DFT results

DFT (PBEsol) predicts that ordered Cd0.8Hg0.2O (C2/m) has a volume of 13.1 Å³/atom.
r²SCAN+SOC gives Sc3HfZr2Ru3Ir3 (Imm2) a volume of 16.9 Å³/atom.
r2SCAN meta-GGA predicts that SrSn2Ge2 (P-3m1) has a volume of 28.1 Å³/atom.
DFT (PBEsol) predicts that Au4Sn (I4/m) has a volume of 18.1 Å³/atom.
r2SCAN meta-GGA gives ordered Sc3Te0.5Se0.5 (Amm2) a volume of 22.5 Å³/atom.
MACE-MPA-0+D3(BJ) (machine-learned potential) predicts that U2SO3Cl4 (R3m) has a volume of 24.3 Å³/atom.
HSE06 hybrid DFT gives Hf4Ta3NbN4 (I4mm) a volume of 14.1 Å³/atom.
PET-OMAD-S (machine-learned potential) predicts that LaCuIn3 (I4mm) has a volume of 23.3 Å³/atom.